Computed values

Calculations on loss of a C atom from CH3C(C)O* to the Pt(111) surface, leaving CH3CO* + C* with harmonic transition-state theory on RPBE//rev-vdW-DF2 yield a base-10 logarithm of the forward reaction rate constant in s⁻¹ at 200 °C of -0.1, a base-10 logarithm of the forward reaction rate constant in s⁻¹ at 300 °C of 2.2, a base-10 logarithm of the forward reaction rate constant in s⁻¹ at 400 °C of 3.7 and a log₁₀(k_−1/s⁻¹), reverse step, per site with θ = 1 for each reacting adsorbate, T = 300 °C of 5.5.